First-principles data

HSE06 gives MgZnO$_{2}$ (Pm) a calculated E$_{gap}$ of 3.57 eV. Experiment gives Mg0.5Zn0.5O (alloy) a band gap of 4.5 eV (film).

HSE03 gives spinel CdCr2S4 (Fd-3m) a calculated E$_{gap}$ of 1.64 eV. In experiments on it, the optical gap is 1.6 eV (spinel, 298 K).

BLYP gives TaNbO$_{5}$ (Pm) a calculated E$_{gap}$ of 1.47 eV.

HISS+SOC gives NbV$_{3}$ (P4/nmm) (remark: doubtful: it relaxed to a cell whose proportions differ from the given one's by over 8%) a calculated E$_{gap}$ of 0.00 eV.

revPBE0 predicts that BaSrZr$_{2}$As$_{4}$O$_{16}$ (C2/m) ([010], [001] shear strain component = +3.6%) has a calculated E$_{gap}$ of 6.31 eV.

HSE06 predicts that Ba$_{4}$CuAuSb$_{2}$ (P4/mmm) (lattice fixed to that of Ba$_{4}$CuAuAs$_{2}$) has a calculated E$_{gap}$ of 0.59 eV.

HSE06 gives Sn$_{2}$MnSe$_{3}$S$_{3}$ (Cm) a calculated E$_{gap}$ of 0.29 eV.

DSH predicts that Ga2F3 (C2/m) has a calculated E$_{gap}$ of 3.64 eV.